Simulation summary

HSE06 run on In3Al2P3Sb2 in R3m, (11-20) surface, 6.3 Å film finished: calculated E_g^dir = 0.937 eV
r²SCAN run on orthorhombic CrMg2SrN4 in Pmn21, no. 31 finished: ΔE_f = -0.91 eV atom⁻¹
LDA run on Sc3ZnN in Imma, neutral Sc vacancy (13-fold site), 30-atom cell, from the pure elements (remark: doubtful: it includes the strain energy of another functional's geometry) finished: defect formation enthalpy ΔH_f = 3.51 eV
vdW-DF3-opt2 run on orthorhombic ordered Ga0.25Al0.75Sb0.25P0.25As0.5 in Amm2, no. 38 finished: ΔE_f = -0.38 eV atom⁻¹
HSE06 run on orthorhombic Ni3Rh in Pmmn, no. 59, (100) slab, 8.2 Å film (remark: doubtful: the run may have ended in a false, metastable or unconverged electronic or spin state) finished: total magnetic moment per atom = 1.01 μB/atom
r²SCAN run on orthorhombic ordered CdS0.6Se0.2Te0.2 in Imm2, no. 44, (010) slab, 8.5 Å film finished: calculated band-gap energy = 1.42 eV
r2SCAN+D3(BJ) run on trigonal PtSn4S8Se2 in P3m1, no. 156, Bi at the Se position (next to 3 Pt), 1 in 6 finished: calculated energy gap between occupied and unoccupied states = 0.000 eV
BEEF-vdW run on cubic GaFe2Ti in Fm-3m, no. 225, neutral vacant Fe site, 32-atom cell (remark: doubtful) finished: net spin magnetisation per cell = 7.13 μ_B
r2SCAN+D3(BJ) run on monoclinic Pt3Hf2S7Se3 in Cm, no. 8 (remark: doubtful) finished: average electron effective mass = 0.84 m_e
r²SCAN run on monoclinic WTa6C7 in C2/m, no. 12, neutral W-on-Ta antisite defect (site 1 of 3), 56-atom cell, from the pure elements (remark: doubtful) finished: defect formation enthalpy ΔH_f = 1.88 eV
DD-RSH-CAM run on monoclinic FeAsO4 in C2, no. 5, Sn at the Fe position, 1 in 4 finished: calculated largest energy gap near the Fermi level = 5.346 eV, calculated energy gap between occupied and unoccupied states = 1.253 eV, net spin magnetisation per cell = 4 μ_B, maximum local spin moment = 4.307 μ_B
vdW-DF run on monoclinic Ni8Ir2Fe in C2/m, no. 12, (110) slab, 3.4 Å film finished: average DOS within approximately ±0.2 eV of the Fermi level = 1.725 states/eV per atom, degree of spin polarisation around E_F = -35.95 %, maximum local spin moment = 2.884 μ_B